DFT results

1. Bi₂Sn₃ (Immm): r²SCAN+rVV10 Sn–Sn nearest-neighbor distance 3.12 angstrom, shortest Sn–Bi bond length 3.23 angstrom
2. Ag₂Mg₆Sr (P4/mmm): DFT-r2SCAN plasma energy 6.20 eV, RMS Fermi velocity 9.18 ×10⁵ m/s, ρ0λ product 12.1 ×10⁻¹⁶ Ω m², lowest plasma frequency ωp 5.05 eV, largest intraband plasma frequency 6.71 eV, resistivity–mean free path product along the best axis 10.4 ×10⁻¹⁶ Ω m²